DFT results

[r2SCAN meta-GGA] intermetallic Sc₂In (P6₃/mmc, no. 194): real dielectric function ε1(633 nm) = -0.03, ε2 at 633 nm = 15
[r²SCAN+U] Cu3Co9O16 (Cm): energy above hull (E_hull) = 18 meV/atom, density = 6.14 g/cm3
[r2SCAN meta-GGA] intermetallic Ta₆NbMo₅ (Cmmm, no. 65): reflectance at 450 nm = 50 %, reflectance at 550 nm = 50 %, reflectance at 633 nm = 54 %, reflectance at 650 nm = 55 %
[r²SCAN+U] NiIrSbO₆ (P4₂nm, no. 102): NN Ir–O separation = 1.93 Å, NN Sb–O separation = 1.98 Å, NN Ni–O separation = 2.00 Å
[r2SCAN meta-GGA] TaNbO₂N₂ (C2/m, no. 12): calculated band gap = 2.33 eV
[HSE06 hybrid DFT] Tl3PaPu2Se6 (C2/m): calculated band gap = 0.75 eV
[r2SCAN meta-GGA] intermetallic CaTaRh (P4/nmm, no. 129): ε″ (interband, 0.5 eV) = 20, ε″ (interband, 0.75 eV) = 15, ε″ (interband, 1 eV) = 7.8, ε″ (interband, 1.25 eV) = 10, ε″ (interband, 1.5 eV) = 11, ε″ (interband, 2 eV) = 16
[r2SCAN meta-GGA] intermetallic BaZn₂GaAl (I4̄m2, no. 119): resistivity–mean free path product along the worst axis = 21.2 ×10⁻¹⁶ Ω m²
[r²SCAN+U+rVV10] K₂TlVCl₆ (potassium thallium vanadium chloride) (P1̄, no. 2): electric field gradient Vzz at K = 0.98 ×10²¹ V/m², K quadrupolar asymmetry parameter ηQ = 0.60, unsigned quadrupole coupling constant (QCC) of K = 1.43 MHz, position of the highest-frequency peak in the potassium NQR spectrum = 0.760 MHz, electric field gradient Vzz at Tl = 5.88 ×10²¹ V/m², Tl quadrupolar asymmetry parameter ηQ = 0.68
[r²SCAN+rVV10] BaCdGeS4 (Fdd2): atomic volume = 26.4 Å^3/atom
[HSE06 hybrid DFT] AuSi (gold silicide) (C2/m, no. 12): calculated band gap = 0.00 eV
[r²SCAN+U shifted to the HSE06 gap] Ag₃CoCl₂F₆ (P1̄, no. 2): Δn (long-wavelength limit) = 0.938, birefringence Δn at 589 nm = 1.520, E_onset (direct absorption, α = 1/μm) = 1.24 eV, calculated absorption onset relative to the band gap = 0.04 eV, E_onset (direct absorption, α = 10/μm) = 1.38 eV, η_max of an ideal 0.5 μm thick solar cell (direct transitions only) = 31.6 %
[r2SCAN meta-GGA] intermetallic Ta₆MnAl (Pm3̄, no. 200): Ta 5d PDOS per atom integrated over occupied states = 4.1, DOS-weighted average of E − EF over occupied Ta 5d states = -2.07 eV, Mn 3d PDOS per atom integrated over occupied states = 5.6, DOS-weighted average of E − EF over occupied Mn 3d states = -2.52 eV, Al 3p PDOS per atom integrated over occupied states = 2.4, DOS-weighted average of E − EF over occupied Al 3p states = -3.05 eV
[r²SCAN+rVV10] SrPtTe (strontium platinum telluride) (P6₃/mmc, no. 194): ε″ (interband, 3 eV) = 9.4, ε″ (interband, 5 eV) = 5.2
[r²SCAN+U] melilite-type Sr₂CoGe₂O₇: density = 4.58 g/cm3
[r2SCAN meta-GGA] KNb₈O₁₄ (potassium niobium oxide) (Pbam, no. 55): formation enthalpy = -2.67 eV/atom